DFT results

At the r2SCAN level, a neutral Cu-on-Ir antisite (next to 8 Al, 3 Cu and 3 Ir) in IrNi2CuAl4 (Pmm2) (32-atom cell) shows an average outward relaxation of the first-neighbor shell around the defect of 0.000 Å and a maximum atomic displacement in the host lattice of 0.036 Å.

At the r2SCAN level, a neutral Ir vacancy (site 3 of 5) in Ir$_{7}$Nb$_{5}$ (Pmm2) (24-atom cell) shows an average outward relaxation of the first-neighbor shell around the defect of -0.026 Å and a maximum atomic displacement in the host lattice of 0.128 Å.

At the r2SCAN+rVV10 level, a neutral W-on-Se antisite (site 5 of 6) in TaW3S2Se6 (Pm) (24-atom cell) shows an average outward relaxation of the first-neighbor shell around the defect of -0.180 Å and a maximum atomic displacement in the host lattice of 0.288 Å.

At the PBEsol level, neutral Pt on the Cu site (site 3 of 3) in Cu$_{3}$Ni$_{2}$Pt (Cm) (36-atom cell) shows an average outward relaxation of the first-neighbor shell around the defect of 0.031 Å and a maximum atomic displacement in the host lattice of 0.063 Å.

At the r2SCAN level, a neutral Cu vacancy (next to 7 Al and 3 Cu) in Al$_{7}$Cu$_{5}$Zr (C2) (26-atom cell) shows an average outward relaxation of the first-neighbor shell around the defect of -0.040 Å and a maximum atomic displacement in the host lattice of 0.118 Å.

According to r2SCAN, a neutral Pd-on-Bi antisite in TaPd6Bi (P4/mmm) (32-atom cell) has an average outward relaxation of the first-neighbor shell around the defect of -0.049 Å and a maximum atomic displacement in the host lattice of 0.062 Å.

At the r2SCAN level, a neutral Ir vacancy in IrMgPtSc (P4mm) (32-atom cell) shows an average outward relaxation of the first-neighbor shell around the defect of -0.020 Å and a maximum atomic displacement in the host lattice of 0.079 Å.

According to r2SCAN, a neutral Te-on-Cr antisite in CsCrTe2 (R-3m) (28-atom cell) has an average outward relaxation of the first-neighbor shell around the defect of 0.218 Å and a maximum atomic displacement in the host lattice of 0.227 Å.

According to r2SCAN, a neutral Sb vacancy (5-fold site) in Hf$_{2}$Sb$_{3}$Sn (P-4m2) (24-atom cell) has an average outward relaxation of the first-neighbor shell around the defect of 0.132 Å and a maximum atomic displacement in the host lattice of 0.177 Å.

At the r2SCAN level, a neutral Sc-on-Zr antisite in ScZrTaO6 (P42nm) (36-atom cell) shows an average outward relaxation of the first-neighbor shell around the defect of 0.013 Å and a maximum atomic displacement in the host lattice of 0.061 Å.

At the rVV10 level, neutral Sc on the Sb site (site 3 of 3) in Sb$_{3}$ScSe$_{6}$ (P1) (30-atom cell) shows an average outward relaxation of the first-neighbor shell around the defect of -0.168 Å and a maximum atomic displacement in the host lattice of 0.222 Å.

According to PBEsol, neutral Sn on the Au site in AuBi$_{2}$Cu$_{3}$Sn$_{2}$ (P3m1) (32-atom cell) has an average outward relaxation of the first-neighbor shell around the defect of 0.097 Å and a maximum atomic displacement in the host lattice of 0.145 Å.